When BaAuSi3 (space group I4mm, tetragonal) is calculated with HISS+SOC, the mean density of states in a window of roughly ±0.2 eV centred on E_F is 0.172 states/eV per atom. We ran PBEsol+DMFT on TiW2N3 (space group R32, rhombohedral) and found that its max. long-lived d moment (PM state) is 0.047 Bohr magnetons, its largest unscreened (instantaneous) d-shell local moment is 1.442 Bohr magnetons and its QP mass enhancement is 1.034. When ZnS (P63mc) is measured, the band gap is 3.91 eV (2H, 2 K, gap at Gamma). When wurtzite zinc(II) sulfide is calculated with M05-2X, the calculated lowest direct bandgap is 5.797 eV. We ran vdW-DF-cx on KCu2BiCl6 (space group R-3, rhombohedral) (remark: doubtful) and found that its hole conductivity effective mass (directional harmonic mean) is 3.170 mₑ. We ran optB88-vdW on BaCd2F6 (space group Immm, orthorhombic) and found that its atomic volume is 16 Å³/atom. When hexagonal delafossite YCuO2 is calculated with LDA+U, the low-frequency dielectric constant is 10. When BaIr2Sn2 (space group I4/mmm, tetragonal) is calculated with DFT-PBEsol, the lowest zone-center optical phonon frequency (negative if imaginary) is 73.27 cm⁻¹. When PbSiO4 (space group P-42_1m, tetragonal) is calculated with evGW@r²SCAN, the calculated lowest direct bandgap is 1.415 eV.